Computed values

bare (110)-oriented tantalum surface, N atom (in NH2; bonded to 2 H, and to 3 Ta of the surface) of the adsorbed product of the step NH3 → NH2* + H* (NH3 dissociates at a bond to H), at a coverage of 0.81/nm² by r2SCAN ΔSCF on r2SCAN+rVV10 geometries (remark: the product may have lower forms) → binding energy of the N 1s photoemission line (zero at the Fermi level, calibrated using one measured line) 398.56 eV
CH₃OH* dissociation into CH₃* and OH* on O-precovered Mo(110) (10.7 O/nm²), A = 1.12 nm² by rev-vdW-DF2 (remark: the layer has a lower arrangement that the search missed) → dTS(C-O), breaking bond 2.27 Å, magnitude of the imaginary frequency at the transition state in the rigid-slab approximation 264 cm⁻¹, total net Bader charge of the adsorbed species in the TS geometry -0.28 e, ZPE difference between transition state and initial state -0.17 eV
elementary step CH₃OH* → CH₃* + OH* over Ru(0001) at a (Cp) precoverage of 1.9 per nm², A = 1.59 nm² by RPBE//rev-vdW-DF2 → reverse activation barrier from the separately adsorbed products 2.29 eV, apparent activation energy relative to the gas-phase reactant 1.92 eV
antiferrodistortive TiSrO₃, Na on the Sr site adjacent to Sc on the Ti site, charge -1, spin 1/2, about C1 symmetry, nucleus: Na with 9 O at 2.52 to 2.89 Å, part of the defect, 2.74 Å from the atom with the most spin by HSE (remark: this charge is never the stable one; some of the distortion may be the host's own) → CQ(²³Na) 0.86 MHz, quadrupole asymmetry parameter 0.54, ∫(ρ↑ − ρ↓) dV over the atom's Voronoi cell -0.002 electrons, l = 0 projected spin population in the atom's PAW sphere -0.001 electrons
BP:C (F-43m, [C] = 1.3×10²¹ cm⁻³, 3.12% of the B sublattice), periodic dopants in charge state q = 0, undoped lattice parameters from r2SCAN, w/o SOC by HSE06 on r2SCAN geometries (remark: this method missed its lab check) → rigid-band electron optical effective mass of the undoped host at equal carrier density 0.410 m_e, unscreened plasmon energy of the undoped host at matched electron density in the rigid-band approximation (RBA) 2.12 eV
Si–N bond cleavage in water of the SiON model cluster Si(OSiH₃)(NH₂)₂–NHSiH₃ by OH⁻ accompanied by N(CH₃)₄⁺, associative route in 1 M pre-associated etchant with 3 extra explicit solvent waters by ωB97M-V/SMD//B3LYP-D4 (remark: this method missed its lab check) → Eel(reactant complex) − Eel(separated reactants) -47.4 kJ/mol, Eel(TS1, Si-O formation) − Eel(separated reactants) -19.3 kJ/mol, electronic energy ΔE of the first intermediate (an adduct) with the separated reactants as zero -76.4 kJ/mol, electronic energy of TS2 (H transfer) relative to the separated reactants -31.9 kJ/mol, relative electronic energy of the second intermediate (adduct, separated reactants set to zero) -44.0 kJ/mol, ΔEel of the Si–N bond-breaking transition state TS3 vs. separated reactants -33.0 kJ/mol
aqueous reaction [GeF(H₂O)₂]+ + H₂O ⇄ [GeF(OH)(H₂O)₂] + H+ by r2SCAN-D4/SMD//B3LYP-D4 with no outer waters and a literature proton hydration energy (remark: the same calculation in ωB97M-V/SMD missed its lab check; the method's mean absolute error on like measurements is 4.0 log units) → −log Ka at 25 °C -2.6
monolayer NbOI₂ in the NbOI₂-type structure, at -2% strain along the halogen-bridged axis with the other axis held, uniform polarization reversal at fixed lattice by r²SCAN (remark: not checked against measurements) → polarisation switching barrier 24.78 meV per 8-atom cell
4H-SiC, B on the C site adjacent to Ge on the Si site, 4H polytype, charge 0, spin 1/2, on the hexagonal site of Si and the quasi-cubic site of C, about C1 symmetry, nucleus: C with 4 Si at 1.89 to 1.90 Å, 3.04 Å from the atom with the most spin by HSE → ¹³C Fermi contact term a 18.6 MHz, anisotropic ¹³C HFC A_aniso (A∥ = A_iso + 2A_aniso) 11.7 MHz, ∫(ρ↑ − ρ↓) dV over the atom's Voronoi cell 0.106 electrons, l = 0 projected spin population in the atom's PAW sphere 0.005 electrons, p-projected spin magnetization within the atom's PAW sphere 0.064 electrons
Ir substituted for one Ti atom 2.2 Å below the TiN(100) surface by RPBE on rescaled rev-vdW-DF2 geometries (remark: the same calculation in rev-vdW-DF2 missed its lab check on pure metals) → formation energy of substitutional Ir on the Ti site (referenced to the elemental solids) 6.21 eV, segregation energy E_seg with respect to the same type of site at a depth of 4.2 Å (negative if this site is favoured) -0.43 eV
amorphous In-Ga-O with In:Ga = 1:5, mean spectrum of 8 random O atoms, defect-free quenched configuration #5, spectral broadening 1 eV, measured ZnO peak used as the energy calibration standard by r2SCAN with half a core hole (remark: not checked against measurements; a learned potential made the glass) → X-ray absorption cross-section σ at O K-edge peak 1 of 2 1.02 Mb, maximum cross-section σ_max of O K-edge absorption peak 2 of 2 1.00 Mb
zircon (ZrSiO₄), Y on the Zr site, charge +1, spin 1, about C1 symmetry, nucleus: O with 1 Si at 1.66 Å and 2 Zr at 2.22 to 2.29 Å, 6.87 Å from the atom with the most spin by r2SCAN on HSE06 geometries (remark: the sign means little, as η is near 1) → ¹⁷O quadrupole coupling constant 3.81 MHz
amorphous In-Zn-O with In:Zn = 1:1, O atom (neighbours In at 2.04 Å (which has 5 O), In at 2.12 Å (5 O), In at 2.27 Å (6 O); 3.03 Å from the defect) at an O vacancy (charge +2; the missing O was bonded to 4 In; nearest metals In at 2.6 Å, In at 2.7 Å, In at 2.7 Å, In at 2.8 Å and Zn at 3.4 Å) by r2SCAN with a full core hole (remark: such values missed their lab check; a learned potential made the glass; includes a lasting rearrangement of the glass) → O K-edge XAS onset shift vs. the same atom in the defect-free structure 0.08 eV, O K-edge NEXAFS centroid shift referenced to the same atom without the defect -0.05 eV
ZrO₂ in the antipolar orthorhombic Pbca structure with a non-compensated O vacancy content of 3.12% (per O site), sharing the in-plane lattice of the polar phase's (001) film at +2% biaxial strain, in the orientation where its own energy is lowest, Zr₃₂O₆₂ computational cell by HSE06 on r2SCAN+rVV10 geometries (remark: not checked against measurements) → relative energy with respect to the ferroelectric Pca2_1 film -9.5 meV per formula unit
a-InGaZnO₄ (low density, 4.75 g/cc), O atom (bonded to 1 In, 1 Ga and 2 Zn; 3.44 Å from the defect) at an O vacancy with one H 4.3 Å away (charge +1; as H on metal; the missing O was bonded to 2 In and 1 Ga; the metals nearest to the vacant site are Ga at 1.9 Å, In at 2.4 Å, In at 2.9 Å, Zn at 3.3 Å and Zn at 4.0 Å) by HSE06 on r2SCAN geometries (remark: such values missed their lab check; a learned potential made the glass) → oxygen-17 quadrupolar coupling C_Q -1.71 MHz
amorphous TiSi2O6, reaction Ti-O + NH3 → Ti-NH2 + H-O of one molecule with one Ti-O bond, at one 2.18 Å bond picked for a low product, with the attacked Ti bonded to 6 O, and the leaving O to 3 Ti at angles of 92° and 98° to the bond by r2SCAN+rVV10 (remark: this method missed its lab check on reaction energies; a learned potential made the glass; other bonds change too; the search is unsure in glasses with a metal) → reaction energy relative to the gas-phase molecule and the pristine glass (negative = exothermic) -1.06 eV